{"formula": "Mo at the (10-13)[1-210] symmetric tilt boundary in hexagonal close-packed Ru", "case": "substitutional (Ru replaced), solute loading 4.5 atoms per nm²", "xc": "r²SCAN + Landauer transport", "remark": "this method missed its lab check on pure metals' clean boundaries; may not be converged", "RA_doped − RA_clean [fΩ m²]": 0.079, "area-normalized resistance [fΩ m²]": 0.398, "mean reflection coefficient for electrons [%]": 41.1, "Landauer conductance divided by cross-sectional area [×10¹⁵ S/m²]": 1.034}
{"formula": "formation of CH3C(CH2)(CH3)N* and H* from (CH3)3CN* on the Mo/N-terminated β-Mo2N(001) slab", "xc": "harmonic transition-state theory on r²SCAN+rVV10//rev-vdW-DF2", "remark": "the same calculation in rev-vdW-DF2 missed its lab check on barriers", "log10 of the forward rate constant in s⁻¹ at 200 °C": 5.0, "log10 of the forward rate constant in s⁻¹ at 300 °C": 6.3, "log10 of the forward rate constant in s⁻¹ at 400 °C": 7.3, "log10(k_rev/s⁻¹) at 300 °C, per site at unit coverages": 4.9}
{"formula": "gas-phase reaction RuF5 + SiH4 → RuHF4 + SiH3F", "xc": "transition-state theory on r²SCAN-D4//PBE0-D3(BJ)", "remark": "not checked against measurements; the reactants first form a complex; oxidative addition wasn't searched; at the collision or kT/h limit", "log10 of the reaction frequency per molecule (s⁻¹) in 100 Pa of co-reactant at 300 °C": 6.8}
{"formula": "hydroxylated rutile SnO2(110), with 4.7 terminal OH and 4.7 bridging OH per nm²", "case": "inhibitor layer of butanethiol (bound by BuSH + OH* → C4H9S* + H2O), 1.29 nm² supercell, coverage of 0.8 molecules/nm²", "xc": "r²SCAN+rVV10", "remark": "this layer may not form", "highest occupied state of the slab referenced to the vacuum level [eV]": -6.14, "slab CBM position on the absolute (vacuum) energy scale [eV]": -5.03}
{"formula": "Ta replacing a host Li atom at the 180° domain wall lying in the (11-20) plane of ferroelectric LiNbO3 (R3c)", "case": "Y wall, defect charge +4, fractional position (0.25, 0.25, 0.25) in the non-polar parent's rhombohedral cell, areal density one defect per 82 Å²", "xc": "LDA on r²SCAN+rVV10 geometries", "remark": "not checked against measurements; a deeper place may be missing; uncorrected for its images' field, which can attract the wall", "defect–domain-wall binding energy (positive = attractive) [eV]": 0.060}
{"formula": "aqueous-phase oxidation of GaCl2(H2O)-AsH2 (a model cluster for GaAs) with Br2 at the Ga-As bond", "case": "3 extra explicit H2O, [etchant] = 1 M, multistep oxidation pathway", "xc": "ωB97M-V/C-PCM//B3LYP-D4", "remark": "this method missed its lab check; includes the metal's uptake of water; the metal may hold too few waters", "Gibbs energy of the fourth transition state relative to the separated reactants (Ga-Br forms and As-Br breaks, 25 °C) [kJ/mol]": -91.6, "Gibbs energy of the fourth intermediate relative to the separated reactants (with the bond whole and a new group other than water on the metal after the oxidant has split, 25 °C) [kJ/mol]": -98.5, "Gibbs energy of the fifth intermediate relative to the separated reactants (with the bond whole and a new group other than water on the metal after the oxidant has split, 25 °C) [kJ/mol]": -120.1, "Gibbs energy of the sixth transition state relative to the separated reactants (As-Br forms and H transfer, 25 °C) [kJ/mol]": -94.6, "Gibbs energy of the sixth intermediate relative to the separated reactants (with the bond whole and a new group other than water on the metal after the oxidant has split, 25 °C) [kJ/mol]": -137.1, "Gibbs energy of the seventh transition state relative to the separated reactants (Ga-As breaks, 25 °C) [kJ/mol]": -128.1}
{"formula": "gas-phase bond fission of RhHCl yielding RhH + Cl", "xc": "ωB97M-V//ωB97X-D3(BJ)", "remark": "not checked against measurements", "bond dissociation energy at 0 K [eV]": 3.21}
{"formula": "a-InGaZnO4 obtained at a quenching rate of 270 K ps⁻¹", "case": "O atom (bonded to 1 In, 1 Ga and 1 Zn at 1.92 to 2.08 Å), quenched structure 2, no defects", "xc": "r2SCAN", "remark": "such values missed their lab check; a learned potential made the glass", "¹⁷O quadrupole coupling C_Q (eQV_zz/h) [MHz]": -4.42, "η_Q": 0.66}
{"formula": "gas-phase reaction Al(CH3CH(CH2)CH3)2(dmap) → Al(CH3CH(CH2)CH3)2 + dmap", "case": "dmap: 1-dimethylamino-2-propoxide", "xc": "ωB97M(2)//PBE0-D3(BJ)", "remark": "not checked against measurements", "enthalpy of reaction at 298 K [kJ/mol]": 584.6}
{"formula": "gaseous RuF3Cl⁺", "case": "doublet, cation of: chlorotrifluororuthenium", "xc": "ωB97X-D3(BJ)", "remark": "a ground state's spin is unsure", "θ_max(F–Ru–F) [deg]": 126}
{"formula": "monoclinic hafnium oxide", "case": "As atom occupying a Hf lattice site (As_Hf), N↑ − N↓ equivalent to 0 μB at q = -3 and 1 μB at q = -4", "xc": "HSE06", "remark": "one charge is never the lowest (negative U); the same atoms are lower as another defect; a lower electronic state was found; it has rearranged away from the named sites; from an extrapolated curve; such values missed their lab check", "reorganization energy in charge state -4, from the optimized geometry of charge state -3 [eV]": 3.38}
{"formula": "Al2O3-on-silicon system with (001) substrate orientation", "case": "O atom (bonded to 3 Al at 1.77 to 1.94 Å; 2.7 Å into the amorphous Al2O3 from the interface) in a stack", "xc": "HSE06 ΔSCF", "remark": "atoms' shifts narrowly missed their lab check; one small model of the interface", "O 1s core-level shift with respect to the mean binding energy in the a-Al2O3 interior [eV]": -0.42}